* Ga2AlN3 (space group P-4m2, no. 115), neutral nitrogen vacancy (V(N)) (site 2 of 3), 48-atom host supercell, chemical potentials taken from the elemental phases: PBEsol formation enthalpy 4.5 eV
* KTaS5 (space group P2_1/c, no. 14), neutral sulfur self-interstitial (S(i)), 56-atom host supercell, chemical potentials taken from the elemental phases: TM (remark: doubtful: it includes the strain energy of another functional's geometry) formation enthalpy 0.4 eV
* MgHfRhGa (space group F-43m, no. 216), neutral hafnium vacancy (V(Hf)), 32-atom host supercell, chemical potentials taken from the elemental phases: r²SCAN formation enthalpy 1.4 eV
* Li2MgGeS4 (space group I-4, no. 82), neutral sulfur vacancy (V(S)), 32-atom host supercell, chemical potentials taken from the elemental phases: PBEsol formation enthalpy 2.3 eV
* Ba2LaTi2O7 (space group I4/mmm, no. 139), neutral barium vacancy (V(Ba)), 24-atom host supercell, chemical potentials taken from the elemental phases: LDA (remark: doubtful: it includes the strain energy of another functional's geometry) formation enthalpy 3.0 eV
* Y4Se5Te (space group C2/m, no. 12), neutral selenium vacancy (V(Se)) (site 2 of 3), 30-atom host supercell, chemical potentials taken from the elemental phases: HSE06 (remark: doubtful: it includes the strain energy of another functional's geometry) formation enthalpy 3.4 eV
* CuCoAs (space group P4/nmm), neutral Co-on-Cu antisite, 24-atom cell, from the pure elements: PET-OMat-S (machine-learned potential) formation enthalpy 0.1 eV
* In2GaAlP4 (space group Pm), neutral P vacancy (site 3 of 8), 32-atom cell, from the pure elements: PET-MAD-S 1.6 (machine-learned potential) formation enthalpy 3.9 eV
* RbAgSiF6 (space group P312, no. 149), neutral rubidium self-interstitial (Rb(i)), 27-atom host supercell, chemical potentials taken from the elemental phases: SevenNet-0 (machine-learned potential) formation enthalpy -2.2 eV
* SbP (space group P-1, no. 2), neutral phosphorus self-interstitial (P(i)), supercell of 36 atoms, under antimony-rich conditions: rVV10 (remark: doubtful: a label or description may not fit the structure that was computed) formation enthalpy 1.0 eV
* Ga3BN2P2 (space group P3m1, no. 156), neutral gallium vacancy (V(Ga)) (site 2 of 3), 32-atom host supercell, chemical potentials taken from the elemental phases: HSE06 (remark: doubtful: it includes the strain energy of another functional's geometry) formation enthalpy 1.2 eV
* Y6PtIn2 (space group P-62m, no. 189), neutral platinum self-interstitial (Pt(i)), 27-atom host supercell, chemical potentials taken from the elemental phases: LDA (remark: doubtful: it includes the strain energy of another functional's geometry) formation enthalpy -1.7 eV
* BaIn2S2Se2 (space group Cccm, no. 66), neutral selenium vacancy (V(Se)), 28-atom host supercell, chemical potentials taken from the elemental phases: PBEsol formation enthalpy 2.3 eV
* Ba2ScTaO6 (space group P4/mmm, no. 123), neutral oxygen self-interstitial (O(i)), 40-atom host supercell, chemical potentials taken from the elemental phases: r2SCAN+rVV10 formation enthalpy 0.8 eV
* Cd5HgSe4Te2 (space group Cm, no. 8), neutral cadmium-on-tellurium antisite defect (Cd(Te)) (next to 4 Cd), 36-atom host supercell, chemical potentials taken from the elemental phases: PET-OMat-S (machine-learned potential) formation enthalpy 2.5 eV
* TiCo2Al5 (space group I4/mmm), neutral C interstitial, 32-atom cell, from the pure elements: PET-OMat-S (machine-learned potential) formation enthalpy 0.2 eV
* Mg2Pd4In3 (space group P-3m1, no. 164), neutral magnesium-on-palladium antisite defect (Mg(Pd)) (8-fold site), 36-atom host supercell, chemical potentials taken from the elemental phases: r2SCAN+SOC (remark: doubtful: it includes the strain energy of another functional's geometry) formation enthalpy 1.0 eV
* Cd3ZnSe2Te2 (space group Pmm2, no. 25), neutral zinc-on-cadmium antisite defect (Zn(Cd)) (site 3 of 3), 32-atom host supercell, chemical potentials taken from the elemental phases: SevenNet-0+D3(BJ) (machine-learned potential) formation enthalpy -0.1 eV
* RbCd4P2As (space group R-3m, no. 166), neutral phosphorus vacancy (V(P)), 32-atom host supercell, chemical potentials taken from the elemental phases: PBEsol formation enthalpy 1.4 eV
* Pb4SSe2Te (space group R3m, no. 160), neutral selenium-on-tellurium antisite defect (Se(Te)), 32-atom host supercell, chemical potentials taken from the elemental phases: SCAN+rVV10 (remark: doubtful: it includes the strain energy of another functional's geometry) formation enthalpy -0.3 eV
* Al2O3 (space group P63/mmc), neutral Al vacancy (5-fold site), 40-atom cell, Al-rich: PBEsol formation enthalpy 11.8 eV
* Ca3AuIn3Ge2 (space group P31m, no. 157), neutral gold-on-germanium antisite defect (Au(Ge)), 27-atom host supercell, chemical potentials taken from the elemental phases: HSE06 (remark: doubtful: it includes the strain energy of another functional's geometry) formation enthalpy -0.3 eV
* Ga2Al4N5P (space group P3m1, no. 156), neutral aluminum vacancy (V(Al)) (site 3 of 4), 36-atom host supercell, chemical potentials taken from the elemental phases: vdW-DF2 (remark: doubtful: it includes the strain energy of another functional's geometry) formation enthalpy 6.8 eV
* La4AlSn3 (space group Pmm2, no. 25), neutral lanthanum vacancy (V(La)) (next to 7 Sn), 32-atom host supercell, chemical potentials taken from the elemental phases: HSE06 (remark: doubtful: it includes the strain energy of another functional's geometry) formation enthalpy 3.1 eV